DFT results

With r2SCAN shifted to the HSE06 gap, we obtain for Ca5Ti2N6 (P-1) a principal index of refraction at λ = 589 nm with vibration direction 52° from c of 2.47, a principal index of refraction at λ = 589 nm with vibration direction 38° from c of 2.56 and a refractive index for 589 nm light polarised at an angle of 21° to the a-axis of 2.60.
With r2SCAN+rVV10, we obtain for rhombohedral Ca2SCl2 (#166) an E_form of -2.66 eV/atom.
With r2SCAN+rVV10, we obtain for orthorhombic SrSn3Te4 (#65) an electron effective mass m* of 0.16 m₀.
With r2SCAN meta-GGA, we obtain for tetragonal Hf2In4Ga (#127) an absorption cross section per unit volume of a small sphere in water from 400 to 700 nm of 13 μm²/μm³ and an absorption cross section per unit volume of a small sphere in water from 700 to 1350 nm of 4.5 μm²/μm³.
Calculations on monoclinic MnNbSe4 (#10) with r2SCAN+rVV10 yield a mean Bader atomic volume of manganese of 10.6 Å3, a mean Bader atomic volume of niobium of 13.2 Å3 and a mean Bader atomic volume of selenium of 27.6 Å3.
Calculations on triclinic C15H9BrCl2O (#2) with r2SCAN+rVV10 yield an effective mass of holes at 25° to the ac-plane normal of 6.3 m₀, a hole effective mass along a direction 7° from [1−1−1] of 12 m₀ and a mh* (33° from a) of 25 m₀.
With r2SCAN meta-GGA, we obtain for orthorhombic ScNb5 (#65) an interband imaginary permittivity ε″ at 3 eV of 17 and an interband imaginary permittivity ε″ at 5 eV of 14.
Calculations on rhombohedral Rb2Ag2HgCl6 (#166) with r2SCAN+rVV10 shifted to the HSE06 gap yield a refractive index n (λ → ∞) of 1.83, a clamped-ion dielectric permittivity ε(∞) of 3.35, a 589 nm refractive index of 1.91, a long-wavelength refractive-index anisotropy of 0.065, an optical birefringence at 589 nm of 0.105 and an absorption threshold for vertical transitions at α = 1 μm⁻¹ of 2.59 eV.
With r2SCAN+rVV10, we obtain for monoclinic KTlAgCl3 (#11) a mean Bader atomic volume of potassium of 20.8 Å3, a mean Bader atomic volume of thallium of 30.0 Å3, a mean Bader atomic volume of silver of 20.2 Å3 and a mean Bader atomic volume of chlorine of 31.9 Å3.
With r2SCAN meta-GGA, we obtain for orthorhombic PdAs (#62) a minimum Pd–As interatomic distance of 2.56 angstrom.
Calculations on Na4HgSb2 (R-3m) with r2SCAN+rVV10 yield an E_form of -0.44 eV/atom.
Calculations on PmPdSb (F-43m) with r2SCAN+rVV10 yield an electron effective mass mn* (density of states) of 2.2 m₀, a Nc at 300 K of 8.3e+19 cm⁻³, an energy separation to the next conduction band of 1.94 eV, an effective hole mass of 0.23 m₀, a hole density-of-states effective mass of 0.66 m₀ and an effective DOS Nv (T = 300 K) of 1.3e+19 cm⁻³.
Calculations on PbBi2Te2Se2 (R-3m) with r2SCAN+rVV10 yield an E_form of -0.44 eV/atom.
Calculations on monoclinic Cr2(SO4)3 (#14) with r2SCAN+U shifted to the HSE06 gap yield a refractive index (589 nm, nearly ⊥ ab plane) of 1.77, a refractive index for 589 nm light polarised at an angle of 10° to the a-axis of 1.78 and a refractive index for 589 nm light polarised parallel to the b-axis of 1.78.
With r2SCAN+rVV10, we obtain for CaMnTe2 (P-3m1) a B0 of 48 GPa.
Calculations on orthorhombic AgMoO2(AsO4) (#19) with r2SCAN shifted to the HSE06 gap yield a refractive index n (λ → ∞) of 2.08, a clamped-ion dielectric permittivity ε(∞) of 4.32, a 589 nm refractive index of 2.16, a long-wavelength refractive-index anisotropy of 0.193, an optical birefringence at 589 nm of 0.227 and an Abbe number Vd of 16.